When ZrMg3 in P4/mmm is calculated with HISS, the electronic density of states near the Fermi level (within about 0.4 eV) is 0.462 states/eV per atom.

When a neutral Ni vacancy (site 2 of 3) in Ni5Ir in C2/m (36-atom cell) is calculated with GGA-PBEsol, the electronic density of states near the Fermi level (within about 0.4 eV) is 1.595 states/eV per atom, the spin polarisation in the vicinity of the Fermi level is -26.90 %, the total magnetic moment per cell is 18.04 μB and the maximum local spin moment is 0.657 μB.

We ran HSE on Ga3IrZrHf in R3m and found that its electronic density of states near the Fermi level (within about 0.4 eV) is 0.423 states/eV per atom.

We ran AM05 on a neutral Te-on-Au antisite in Sn3AuTe4 in R3m (32-atom cell) and found that its electronic density of states near the Fermi level (within about 0.4 eV) is 0.320 states/eV per atom.

We ran HSE on the neutral La self-interstitial in Ag10LaSr in Pmmm (24-atom cell) and found that its electronic density of states near the Fermi level (within about 0.4 eV) is 0.473 states/eV per atom.

When Ni incorporated on the Pd sublattice in Cu4Pd in C2/m (1 in 6) is calculated with r2SCAN+rVV10, the electronic density of states near the Fermi level (within about 0.4 eV) is 0.331 states/eV per atom.

When Au incorporated on the Rh sublattice (site 4 of 4) in Pt4Rh7Ru in P-3m1 (3.57% Au) is calculated with vdW-DF3-opt1, the electronic density of states near the Fermi level (within about 0.4 eV) is 1.462 states/eV per atom.

When VMg2O4 in Fd-3m is calculated with optPBE-vdW, the electronic density of states near the Fermi level (within about 0.4 eV) is 0.370 states/eV per atom, the spin polarisation in the vicinity of the Fermi level is 99.91 % and the maximum local spin moment is 0.954 μB.